Computed values

amorphous In-Ga-Zn-O (In:Ga:Zn = 2:2:1), O atom (bonded to 2 Ga and 1 Zn; 2.58 Å from the defect) at interstitial H (charge -1; as a hydroxyl; nearest metals Zn at 2.5 Å, Ga at 2.5 Å, In at 2.7 Å, Ga at 2.8 Å and Ga at 2.8 Å)
functional: LAK on r²SCAN geometries
remark: such values missed their lab check; a learned potential made the glass; metals trap two of the electrons, and in HSE06 such forms are almost never as stable as charge +1
¹⁷O quadrupolar coupling constant C_Q: 5.20 MHz

clean α-Al<sub>2</sub>O<sub>3</sub>(0001) surface, C atom (bonded to H, C and N; C-C 1.37 Å, C-N 1.37 Å) of intact adsorbed pyrrole, adsorbed at an areal density of 0.73/nm²
functional: r²SCAN on r²SCAN+rVV10 geometries
net Bader charge of the carbon atom in the ground state: 0.34 e
q<sub>Bader</sub>(C) with the core hole (hole charge included): -0.74 e
Bader electrons gained by the adsorbate upon core-hole creation (overestimates the charge transfer): 0.11

cleavage of Al(CH<sub>3</sub>)F* into AlF* and CH<sub>3</sub>* on γ-TiAl(110) terminated by Al
functional: optB88-vdW//rev-vdW-DF2
remark: this method puts whole depositions too far uphill
reaction energy at infinite separation of the adsorbed species: 0.58 eV

fluorite-type Ga<sub>2</sub>Pt, r2SCAN lattice parameters and atomic positions
functional: HSE06
areal ballistic conductance for transport normal to the (001) plane: 0.944 ×10¹⁵ S/m²
areal ballistic conductance for transport normal to the (110) plane: 0.897 ×10¹⁵ S/m²
areal ballistic conductance for transport normal to the (111) plane: 0.943 ×10¹⁵ S/m²